Computed values

* TiSi2 [Cmcm], In on Si's site, the lowest of the inequivalent sites, rich limits set by the pure elements or spontaneous vacancies, ignoring other compounds: optB86b-vdW on r2SCAN geometries (remark: not checked against measurements) dissolution energy of In from bulk In (Ti-rich) 0.47 eV, dissolution energy of In from bulk In (Si-rich) 1.31 eV
* cubic platinum dialuminide [Fm-3m, no. 225], point defect Ca_Pt: optB86b-vdW on r2SCAN geometries (remark: not checked against measurements) dissolution energy of Ca with elemental bulk Ca and Pt as reference states 3.67 eV
* NiSi2 [Fm-3m], W on Si's site: r2SCAN (remark: not checked against measurements) dissolution energy of W with elemental bulk W and Si as reference states 1.70 eV
* hexagonal tantalum nitride [P-6m2, no. 187], point defect In_Ta: RPBE on r2SCAN geometries (remark: not checked against measurements) dissolution energy of In with elemental bulk In and Ta as reference states 5.08 eV
* excess V atom in non-crystalline Ta4N, relaxation started from the biggest holes in the network, averaged over sites: RPBE on r2SCAN geometries (remark: not checked against measurements; a learned potential made the glass) dissolution energy relative to bulk V -0.04 eV
* amorphous phase of Ta2O5, one Ne atom, lowest-energy site in one cell, centered 3.07 Å from the nearest atom of the pristine glass, shortest contact Ne–O 3.07 Å: r2SCAN+rVV10 (remark: not checked against measurements; a learned potential made the glass) dissolution energy (referenced to the free gas, negative if favorable) -0.19 eV, zero-point vibrational energy (ZPVE) correction to the solution energy 0.01 eV
* trigonal divanadium nitride [P-31m, no. 162], point defect C_i, lowest-energy site, C coordinated by 6 V and 1 N, host N atoms relaxed off their lattice sites, C supplied by CH4 releasing H2: r2SCAN (remark: not checked against measurements; the lowest interstitial has a host atom off its site, which may take a high barrier to reach; in the undisturbed crystal it would dissolve less, bind to vacancies more strongly and perhaps move faster) E_sol (no ZPE) 1.24 eV, zero-point-corrected energy of solution ΔE_sol 0.70 eV
* RhAl [Pm-3m], Na on Al's site: optB86b-vdW on r2SCAN geometries (remark: not checked against measurements) dissolution energy of Na with elemental bulk Na and Al as reference states 2.18 eV
* cubic purple plague [Fm-3m, no. 225], point defect In_Al: optB86b-vdW on r2SCAN geometries (remark: not checked against measurements) dissolution energy of In with elemental bulk In and Al as reference states 0.71 eV
* orthorhombic rhodium silicide [Pnma, no. 62], point defect Ru_Si: r2SCAN (remark: not checked against measurements) dissolution energy of Ru with elemental bulk Ru and Si as reference states 3.96 eV
* excess Ge atom in non-crystalline Ta2O5, charge state +1, EF at midgap, averaged over the lowest-energy site of each cell: HSE06 on r2SCAN geometries (remark: not checked against measurements; a learned potential made the glass; charge or spin leaves the guest in some cells) incorporation energy relative to an isolated Ge atom -2.98 eV
* tetragonal niobium trialuminide [I4/mmm, no. 139], point defect In_Nb, chemical potentials bounded by the elemental phases or spontaneous vacancy formation, competing compounds not considered: optB86b-vdW on r2SCAN geometries (remark: not checked against measurements) dissolution energy of In from bulk In (Nb-rich) 4.00 eV, dissolution energy of In from bulk In (Al-rich) 2.32 eV
* amorphous phase of SnO2, one H2 molecule, lowest-energy site in one cell, centered 1.55 Å from the nearest atom of the pristine glass, shortest contact H–O 2.14 Å: rev-vdW-DF2 on r2SCAN+rVV10 geometries (remark: not checked against measurements; a learned potential made the glass; bonds of the glass change; for the intact gas, which may also react with the glass) dissolution energy (referenced to the free gas, negative if favorable) 0.47 eV
* tetragonal tungsten disilicide [I4/mmm, no. 139], fluorine trapped by the tungsten vacancy, F neighboring 1 Si, incl. W vacancy formation, μ_F from F2(g), μ_W from pure W: r2SCAN (remark: not checked against measurements; vacancy energies converge slowly with the cell's size in this crystal) E_sol (no ZPE) 1.48 eV, zero-point-corrected energy of solution ΔE_sol 1.51 eV
* amorphous phase of Sc2O3, one He atom, lowest-energy site in one cell, centered 2.1 Å from the nearest atom of the pristine glass, shortest contact He–Sc 2.14 Å: PBE0-D3(BJ) on r2SCAN+rVV10 geometries (remark: not checked against measurements; a learned potential made the glass) dissolution energy (referenced to the free gas, negative if favorable) 0.55 eV
* MoC [P-6m2], interstitial V: optB86b-vdW on r2SCAN geometries (remark: not checked against measurements) dissolution energy of V, referenced to bulk V 6.31 eV
* Ni2Si [Pnma], Ta on Si's site, rich limits set by the pure elements or spontaneous vacancies, ignoring other compounds: optB86b-vdW on r2SCAN geometries (remark: not checked against measurements) dissolution energy of Ta from bulk Ta (Ni-rich) -0.05 eV, dissolution energy of Ta from bulk Ta (Si-rich) 1.56 eV
* cubic hafnium nitride [Fm-3m, no. 225], point defect Mg_Hf: PBEsol on r2SCAN geometries (remark: not checked against measurements) dissolution energy of Mg with elemental bulk Mg and Hf as reference states 1.04 eV
* amorphous phase of MgAl2O4, one H2O molecule, lowest-energy site in one cell, centered 1.85 Å from the nearest atom of the pristine glass, shortest contact H–O 1.48 Å: PBE0-D3(BJ) on r2SCAN+rVV10 geometries (remark: not checked against measurements; a learned potential made the glass; bonds of the glass change; for the intact gas, which may also react with the glass) dissolution energy (referenced to the free gas, negative if favorable) -0.28 eV
* orthorhombic titanium monosilicide [Pnma, no. 62], point defect Sb_Ti: PBEsol on r2SCAN geometries (remark: not checked against measurements) dissolution energy of Sb with elemental bulk Sb and Ti as reference states 4.90 eV
* cubic aluminum [Fm-3m, no. 225], point defect Hf_Al: r2SCAN (remark: not checked against measurements) dissolution energy of Hf, referenced to bulk Hf -0.90 eV
* hexagonal palladium silicide [P-62m, no. 189], point defect Mo_i: RPBE on r2SCAN geometries (remark: not checked against measurements; a lower, disordered structure isn't counted; it pushes an atom of Pd off its site) dissolution energy of Mo, referenced to bulk Mo 2.04 eV
* amorphous phase of GeSe2, one Ne atom, lowest-energy site in one cell, centered 3.58 Å from the nearest atom of the pristine glass, shortest contact Ne–Se 3.58 Å: PBE0-D3(BJ) on r2SCAN+rVV10 geometries (remark: not checked against measurements; a learned potential made the glass) dissolution energy (referenced to the free gas, negative if favorable) -0.08 eV
* excess Ga atom in non-crystalline Zn2SiO4, charge state +1, EF at midgap, averaged over the lowest-energy site of each cell: HSE06 on r2SCAN geometries (remark: not checked against measurements; a learned potential made the glass) incorporation energy relative to an isolated Ga atom -3.53 eV
* excess In atom in non-crystalline Ga2O3, charge state +3, EF at midgap, averaged over the lowest-energy site of each cell: PBEsol on r2SCAN geometries (remark: not checked against measurements; a learned potential made the glass) dissolution energy relative to bulk In -2.35 eV, incorporation energy relative to an isolated In atom -5.08 eV
* SiOₓ (amorphous, x = 1.5, cell formula Si44O66), one NH3 molecule, lowest-energy site in one cell, centered 2.34 Å from the nearest atom of the pristine glass, shortest contact N–Si 2.04 Å: r2SCAN+rVV10 (remark: not checked against measurements; the glass is a bond-switching model) dissolution energy (referenced to the free gas, negative if favorable) -0.68 eV, zero-point vibrational energy (ZPVE) correction to the solution energy 0.16 eV
* excess Y atom in non-crystalline Cu50Ta50, relaxation started from the biggest holes in the network, averaged over sites: r2SCAN (remark: not checked against measurements; a learned potential made the glass) dissolution energy relative to bulk Y 0.89 eV
* hexagonal pentatitanium trisilicide [P6_3/mcm, no. 193], point defect K_Si: optB86b-vdW on r2SCAN geometries (remark: not checked against measurements) dissolution energy of K with elemental bulk K and Si as reference states 7.69 eV
* tetragonal Ta4N5 [I4/m, no. 87], point defect Rh_N, most favorable crystallographically distinct site, rich conditions limited only by the pure elements or spontaneous vacancies, no other intermetallics or compounds included: optB86b-vdW on r2SCAN geometries (remark: not checked against measurements) dissolution energy of Rh from bulk Rh (Ta-rich) 1.09 eV, dissolution energy of Rh from bulk Rh (N-rich) 3.13 eV
* excess Cd atom in non-crystalline Si3N4, total cell charge 0, mean over cells of the lowest-energy site: HSE06 on r2SCAN geometries (remark: not checked against measurements; a learned potential made the glass; the guest binds to a flaw of the glass in some cells) incorporation energy relative to an isolated Cd atom 0.39 eV
* excess Mo atom in non-crystalline TiN, relaxation started from the biggest holes in the network, averaged over sites: PBEsol on r2SCAN geometries (remark: not checked against measurements; a learned potential made the glass; the glass settled further at some sites; an estimate, as the glass settled further at some sites) dissolution energy relative to bulk Mo 0.59 eV
* Ta2AlC [P63/mmc], Pt on Al's site: r2SCAN (remark: not checked against measurements) dissolution energy of Pt with elemental bulk Pt and Al as reference states -0.26 eV